1. Cl at the Σ9 (111)/(-1-15)[1-10] ATGB of fcc Cu, X_Cu substitutional at the GB, distance to GB plane 1.6 Å, one X atom per 1.00 nm²: r²SCAN (remark: this method missed its lab check) segregation energy relative to a substitutional site in bulk Cu (negative = favorable segregation) -0.75 eV